Within optB88-vdW//rev-vdW-DF2, the reaction (CH3)2NNH2* → CH3N(CH2)NH2* + H* on Ru(0001) precovered with 5.9 CH3 per nm² (1.02 nm² cell) (remark: the same calculation in rev-vdW-DF2 missed its lab check on clean surfaces' barriers) is found to have an activation barrier from the adsorbed reactant of 0.59 eV and an energy of the transition state less that on the clean surface, both relative to the gas of 0.60 eV.
Within optB88-vdW//rev-vdW-DF2, the bond-breaking step AlCl₃* → AlCl₂* + chlorine adatom on iridium (111) with a preadsorbed AlCl density of 4.8 nm⁻² (slab cell with a surface area of 1.03 nm²) (remark: the same calculation in rev-vdW-DF2 missed its lab check on clean surfaces' barriers; an adsorbed state may be short-lived) is found to have an activation barrier from the adsorbed reactant of 0.37 eV.